## Cr4Mn2Ga3C3 (C2/c)
r2SCAN results
Cr-3d N(EF) per eV per Cr atom: 0.48
Mn-3d N(EF) per eV per Mn atom: 0.47
Ga-4s N(EF) per eV per Ga atom: 0.028
Ga-4p N(EF) per eV per Ga atom: 0.13
C-2p N(EF) per eV per C atom: 0.093

## double perovskite Ba2DyO6Ta (Fm-3m)
r2SCAN results
atomic volume: 15.1 Å3/atom

## Sc6Sn2CN (P4/mmm)
r2SCAN results
shear modulus: 86.6 GPa
Young's modulus E: 206 GPa
lateral contraction ratio ν: 0.19
ρ: 4.91 g cm⁻³
hydrostatic bulk modulus: 112 GPa
universal anisotropy factor AU: 0.01

## Gd4Si3S12 (R3c)
HSE06 results
calculated direct band gap: 3.08 eV

## MgCo2RhC (P4/mmm)
r2SCAN results
calculated VBM–CBM gap: 0.00 eV

## C2H8FN4O4P (Cc)
r2SCAN+rVV10 results
main component Vzz of the EFG tensor at P: 7.02 ×10²¹ V/m²
EFG asymmetry (P): 0.87
main component Vzz of the EFG tensor at F: 16.6 ×10²¹ V/m²
EFG asymmetry (F): 0.06

## BaRhZn2 (R-3m)
r2SCAN results
shortest Rh–Zn distance: 2.55 Å
shortest Ba–Zn distance: 3.30 Å

## AuGaZn4 (Imma)
r2SCAN results
nearest-neighbour Zn–Zn distance: 2.57 Å
shortest Zn–Ga distance: 2.60 Å
shortest Au–Zn distance: 2.63 Å